Formula & Case & Functional & Remark & Result \\
\hline
amorphous Ga-Zn oxide (Ga:Zn = 5:1) & Ga atom (bonded to 4 O at 1.83 to 1.87 Å), defect-free, quenched sample 6 & r²SCAN with semicore states & such values missed their lab check; a learned potential made the glass & quadrupole coupling C_Q of ⁷¹Ga -13.2 MHz \\
amorphous gallium-zinc oxide (2:1 Ga:Zn) & Ga atom (bonded to 4 O; 3.74 Å from the defect) at an O vacancy with one H 2.6 Å away (charge -1; as H on metal; the missing O was bonded to 3 Ga; the metals nearest to the vacant site are Ga at 1.4 Å, Ga at 1.6 Å, Ga at 2.2 Å, Ga at 3.4 Å and Zn at 3.4 Å) & r2SCAN & such values missed their lab check; a learned potential made the glass; metals trap two of the electrons & quadrupole coupling C_Q of ⁷¹Ga 9.9 MHz; field-gradient asymmetry η 0.29 \\
amorphous gallium-zinc oxide (1:1 Ga:Zn) & Ga atom (bonded to 4 O; 3.85 Å from the defect) at an O vacancy holding two H (charge +2; as one H on metal and a hydroxyl; the missing O was bonded to 2 Ga and 1 Zn; nearest metals Ga at 1.7 Å, Ga at 1.9 Å, Zn at 2.3 Å, Zn at 2.7 Å and Ga at 3.4 Å) & HSE06 on r²SCAN geometries & such values missed their lab check; a learned potential made the glass; the sign means little, as η is near 1 & quadrupole coupling C_Q of ⁷¹Ga -23.3 MHz \\
Ga$_2$O$_3$ in the amorphous state & Ga atom (bonded to 5 O; 3.50 Å from the defect) at an O vacancy holding two H (charge +2; as one H on metal and a hydroxyl; the missing O was bonded to 3 Ga; nearest metals Ga at 1.7 Å, Ga at 2.1 Å, Ga at 2.9 Å, Ga at 3.3 Å and Ga at 3.4 Å) & HSE06 on r²SCAN geometries & such values missed their lab check; a learned potential made the glass & quadrupole coupling C_Q of ⁷¹Ga 8.8 MHz \\
a-InGaZnO (In:Ga:Zn = 1:4:1) & Ga atom (bonded to 5 O at 1.84 to 2.12 Å), melt-quench model no. 6, without defects & r²SCAN with semicore states & such values missed their lab check; a learned potential made the glass; the sign means little, as η is near 1 & quadrupole coupling C_Q of ⁷¹Ga -17.4 MHz \\
amorphous indium-gallium oxide (1:5 In:Ga) & Ga atom (bonded to 4 O at 1.85 to 1.93 Å), melt-quench model no. 5, without defects & r²SCAN with semicore states & such values missed their lab check; a learned potential made the glass & quadrupole coupling C_Q of ⁷¹Ga 40.9 MHz \\
amorphous indium-gallium oxide (1:2 In:Ga) & Ga atom (bonded to 5 O at 1.85 to 2.06 Å) (the higher in coupling of 2 such), melt-quench model no. 5, without defects & LAK on r²SCAN geometries & such values missed their lab check; a learned potential made the glass & quadrupole coupling C_Q of ⁷¹Ga 11.4 MHz \\
amorphous In-Ga-Zn oxide (In:Ga:Zn = 1:2:1) & Ga atom (neighbours O at 1.82, 1.89 and 1.94 Å; H at 1.60 Å; nearest metal Zn at 3.19 Å; 1.6 Å from the defect) at an O vacancy holding one H (charge -1; as H on metal; the missing O was bonded to 1 In, 1 Ga and 1 Zn; nearest metals Ga at 1.8 Å, Zn at 2.1 Å, In at 2.6 Å, Zn at 3.0 Å and Ga at 3.2 Å) & LAK on r²SCAN geometries & such values missed their lab check; a learned potential made the glass; it may ionize in a larger cell; metals trap two of the electrons, and in HSE06 such forms are almost never as stable as charge +1 & quadrupole coupling C_Q of ⁷¹Ga -23.9 MHz; field-gradient asymmetry η 0.69 \\
amorphous Ga-Zn oxide (Ga:Zn = 1:2) & Ga atom (with a share of the trapped electrons; neighbours O at 1.83, 1.90 and 1.91 Å; nearest metal Ga at 2.48 Å; 1.43 Å from the defect) at an O vacancy (charge 0; the missing O was bonded to 3 Ga; nearest metals Ga at 1.4 Å, Ga at 1.7 Å, Ga at 2.4 Å, Zn at 3.4 Å and Zn at 3.7 Å) & LAK on r²SCAN geometries & such values missed their lab check; a learned potential made the glass; includes a lasting rearrangement of the glass & quadrupole coupling C_Q of ⁷¹Ga -26.1 MHz; field-gradient asymmetry η 0.54 \\
low-density non-crystalline InGaZnO$_4$ (mass density 5.24 g/cm³) & Ga atom (bonded to 4 O; 3.93 Å from the defect) at an O vacancy with one H 2.6 Å away (charge -1; as H on metal; the missing O was bonded to 2 In and 2 Zn; the metals nearest to the vacant site are In at 1.6 Å, In at 2.0 Å, Zn at 2.2 Å, Zn at 2.3 Å and Ga at 3.4 Å) & LAK on r²SCAN geometries & such values missed their lab check; a learned potential made the glass; metals trap two of the electrons, and in HSE06 such forms are almost never as stable as charge +1 & quadrupole coupling C_Q of ⁷¹Ga 12.5 MHz \\
a-InGaZnO (In:Ga:Zn = 3:2:1) & Ga atom (neighbours O at 1.82, 1.88 and 1.94 Å; H at 1.52 Å; nearest metal Zn at 2.77 Å; 1.52 Å from the defect) at an O vacancy holding one H (charge -1; as H on metal; the missing O was bonded to 1 In, 1 Ga and 1 Zn; nearest metals In at 1.7 Å, Ga at 1.8 Å, Ga at 2.7 Å, Ga at 3.1 Å and In at 3.7 Å) & LAK on r²SCAN geometries & such values missed their lab check; a learned potential made the glass; metals trap two of the electrons, and in HSE06 such forms are almost never as stable as charge +1; includes a lasting rearrangement of the glass & quadrupole coupling C_Q of ⁷¹Ga -37.8 MHz; field-gradient asymmetry η 0.75 \\